Within MACE-MPA-0 (machine-learned potential), Cd2 Hg3 Se2 Te3 (No. 44) is found to have an E<sub>form</sub> of -0.33 eV atom⁻¹.
ruthenium sesquioxide (No. 15) was studied in MACE-MPA-0 (machine-learned potential), where its E<sub>form</sub> equals -0.89 eV atom⁻¹.
As measured, LiTaO3 (R3c) has a formation enthalpy of -1419.2 kJ/mol (hexagonal, 298 K). ferroelectric lithium tantalate (No. 161) was studied in PBEsol (remark: doubtful: it includes the strain energy of another functional's geometry), where its E<sub>form</sub> equals -2.73 eV atom⁻¹.
Within PBEsol, Al1 In1 O4 Zn1 (No. 74) is found to have an E<sub>form</sub> of -2.10 eV atom⁻¹.
As2 Be1 Ge2 P2 Zn1 (No. 5) was studied in PBEsol, where its E<sub>form</sub> equals -0.18 eV atom⁻¹.
When CdSnAs2 (I-42d) is measured, the formation enthalpy is -60.7 kJ/mol. chalcopyrite cadmium tin arsenide was studied in PBEsol, where its E<sub>form</sub> equals -0.09 eV atom⁻¹.
Within LDA, α-titanium nitride iodide (No. 59) (remark: doubtful: it includes the strain energy of another functional's geometry) is found to have an E<sub>form</sub> of -1.55 eV atom⁻¹.
In experiments on GeBi2Te4 (R-3m), the formation enthalpy is -114 kJ/mol, or -0.169 eV/atom. Within PW91, GeBi2Te4 (R3m) (remark: doubtful: it includes the strain energy of another functional's geometry) is found to have an E<sub>form</sub> of -0.19 eV atom⁻¹.